## SnSi$_{3}$ [R3m], -3% uniaxial deformation along [0001]
RPBE results
remark: without LO-TO splitting
highest optical phonon frequency at Γ: 477 cm-1

## Au$_{3}$La [P4/mmm]
PET-OMAD-S (machine-learned potential) results
C11: 107.9 GPa
C12: 123.0 GPa
C13: 125.0 GPa
C33: 149.9 GPa
C44: 18.47 GPa

## ScAlN2 [R-3m], +2% uniaxial strain along [11-20]
DFT-r2SCAN results
cell volume per atom: 9.9 A^3/atom

## ZrTaTi$_{2}$Si$_{4}$ [Pmmm]
DFT-r2SCAN results
mass per unit volume: 6.357 g cm⁻³
mean nearest-neighbor separation: 2.618 Å
lattice parameter along the a axis: 3.655 Å
b-axis lattice constant: 4.513 Å
lattice parameter c: 7.605 Å
average distance from the Zr site to its 12 nearest neighbors: 2.856 Å

## Cu$_{2}$ClBr [P3m1], under biaxial strain of +1.6% in the (0001) plane, other dimensions fixed
DFT-PBE results
hole effective mass (harmonic mean over directions): 0.638 mₑ
strain energy: 2.822 meV/atom
avg. in-plane stress (+ = tension): 1.433 GPa

## FeSb2 [Pa-3]
DFT (LDA) results
remark: doubtful: it includes the strain energy of another functional's geometry
energy per atom referenced to the Pnnm structure: 226.7 meV/atom

## LiMgPdAu [F$\bar{4}$3m]
optB86b-vdW results
formation energy from the elements: -0.51 eV/atom

## LaYAl2O6 [I-42m], +0.8% uniaxial strain along [100]
DFT-PBEsol results
strain energy: 0.594 meV/atom
stress along the uniaxial loading direction (positive for tension): 2.359 GPa